Simulation summary

## ferroelectric orthorhombic hafnium(IV) oxide, indium incorporated on the hafnium sublattice (In_Hf), charge -2, spin 1/2, about C1 symmetry, nucleus: O with 3 Hf at 2.05 to 2.14 Å, 2.55 Å from the atom with the most spin
HSE results
remark: this charge is never the stable one; the electron may be partly the host's own
a_iso(¹⁷O): -67.2 MHz
anisotropic ¹⁷O hyperfine coupling constant b (A∥ = a + 2b): -3.88 MHz
oxygen-17 quadrupole coupling constant (QCC): -0.87 MHz
EFG asymmetry parameter η: 0.69
local spin population from Voronoi analysis: 0.056 electrons
spin-up minus spin-down s occupation in the atom's PAW sphere: 0.007 electrons

## α-aluminum(III) oxide, calcium-magnesium pair (Ca_Al–Mg_Al), charge -1, spin 1/2, about C1 symmetry, nucleus: O with 3 Al at 1.85 to 1.97 Å and 1 Mg at 2.21 Å, 2.16 Å from the atom with the most spin
r2SCAN on HSE06 geometries results
remark: in a test radical the isotropic part was over 25% off the all-electron value
a_iso(¹⁷O): -80.0 MHz
anisotropic ¹⁷O hyperfine coupling constant b (A∥ = a + 2b): -67.7 MHz

## monoclinic zirconium(IV) oxide, lanthanum-lanthanum pair (La_Zr–La_Zr), charge -1, spin 1/2, about C1 symmetry, nucleus: O with 2 Zr at 2.18 Å and 1 La at 2.54 Å, with the most spin
PBEsol on HSE06 geometries results
remark: this charge is never the stable one
a_iso(¹⁷O): -23.5 MHz
anisotropic ¹⁷O hyperfine coupling constant b (A∥ = a + 2b): -86.8 MHz
oxygen-17 quadrupole coupling constant (QCC): -9.55 MHz
local spin population from Voronoi analysis: 0.591 electrons

## beta-Ga2O3 (C2/m), Cl on O's site next to Li on Ga's site, charge +1, spin 1, on the Ga site with 4 O at a mean 1.84 Å and the O site with 3 Ga at a mean 1.91 Å, about Cs symmetry, nucleus: O with 3 Ga at 1.86 to 2.04 Å, 2.4 Å from the atom with the most spin, mean of 2 alike
PBEsol on HSE06 geometries results
a_iso(¹⁷O): -16.3 MHz
anisotropic ¹⁷O hyperfine coupling constant b (A∥ = a + 2b): -18.9 MHz
oxygen-17 quadrupole coupling constant (QCC): 1.47 MHz
local spin population from Voronoi analysis: 0.234 electrons